{"formula": "CeLuSb2", "sg": "R-3m, #166", "xc": "r2SCAN", "remark": "the magnetic order is undecided", "magnetization M [μB/atom]": 0.0}